* antiparallel bilayer of SnS2 on H-MoTe2 in AbA CbA stacking, site order bottom to top, uppercase = anion, coherently strained layers: LDA (remark: not checked against measurements) energy relative to AbA BaC stacking 13.30 meV per unit cell, interlayer spacing between the facing atomic planes 2.993 Å, electrostatic potential step (vacuum above minus below) -230.9 mV, interlayer shear mode of rigid layers 20.8 cm-1, interlayer breathing mode of rigid layers 29.6 cm-1
* antiparallel two-layer stack with H-MoTe2 below, HfS2 above and atomic planes ordered AbA AcB from the bottom up, site order bottom to top, uppercase = anion, coherently strained layers: HSE06-D3(BJ) on r²SCAN+rVV10 geometries (remark: not checked against measurements; sensitive to the layer spacing, which this method didn't relax) energy relative to AbA BaC stacking 117.48 meV per unit cell